Simulation summary

formula, symmetry, theory, result
rhombohedral actinium neptunium oxide (Ac6NpO12), "R-3, rhombohedral", r2SCAN, density of states effective mass for electrons 19 m0; effective density of states at the conduction band edge at 300 K 2.1e+21 cm⁻³; CB1–CB2 separation within the CBM spin channel 0.00 eV; spin splitting between the conduction band edges 0.09 eV; effective hole mass for density of states calculations 16 m0; effective valence band density of states (300 K) 1.6e+21 cm⁻³
monoclinic lithium strontium neptunium oxide (LiSrNpO5), "C2/c, monoclinic", r2SCAN, density of states effective mass for electrons 48 m0; effective density of states at the conduction band edge at 300 K 8.3e+21 cm⁻³; CB1–CB2 separation 0.00 eV; mh* 2.4 m0; effective hole mass for density of states calculations 2.6 m0; effective valence band density of states (300 K) 1.1e+20 cm⁻³
half-Heusler PdSnTi, -, r2SCAN, density of states effective mass for electrons 2.2 m0; effective density of states at the conduction band edge at 300 K 8.5e+19 cm⁻³; CB1–CB2 separation 0.26 eV; mh* 1.2 m0; effective hole mass for density of states calculations 4.1 m0; effective valence band density of states (300 K) 2.1e+20 cm⁻³
K4PbO4, P-1, r2SCAN, density of states effective mass for electrons 0.57 m0; effective density of states at the conduction band edge at 300 K 1.1e+19 cm⁻³; CB1–CB2 separation 0.98 eV; mh* 26 m0; effective hole mass for density of states calculations 19 m0; effective valence band density of states (300 K) 2e+21 cm⁻³
orthorhombic C6H2Cl4InN2S4, "Cmcm, orthorhombic", r2SCAN+rVV10, density of states effective mass for electrons 5.2 m0; effective density of states at the conduction band edge at 300 K 3e+20 cm⁻³; CB1–CB2 separation within the CBM spin channel 0.00 eV; mh* 13 m0; effective hole mass for density of states calculations 10 m0; effective valence band density of states (300 K) 8.4e+20 cm⁻³
monoclinic barium yttrium chloride (BaYCl5), "C2/c, monoclinic", r2SCAN+rVV10, density of states effective mass for electrons 3.6 m0; effective density of states at the conduction band edge at 300 K 1.7e+20 cm⁻³; CB1–CB2 separation 0.09 eV; mh* 5.6 m0; effective hole mass for density of states calculations 10 m0; effective valence band density of states (300 K) 8.2e+20 cm⁻³
triclinic C12H12N2O4, "P-1, triclinic", r2SCAN+rVV10, density of states effective mass for electrons 6.8 m0; effective density of states at the conduction band edge at 300 K 4.4e+20 cm⁻³; CB1–CB2 separation 0.06 eV; mh* 28 m0; effective hole mass for density of states calculations 15 m0; effective valence band density of states (300 K) 1.4e+21 cm⁻³
triclinic C10H14CoN8O2, "P-1, triclinic", r2SCAN+rVV10, density of states effective mass for electrons 15 m0; effective density of states at the conduction band edge at 300 K 1.5e+21 cm⁻³; CB1–CB2 separation within the CBM spin channel 1.40 eV; mh* 32 m0; effective hole mass for density of states calculations 15 m0; effective valence band density of states (300 K) 1.5e+21 cm⁻³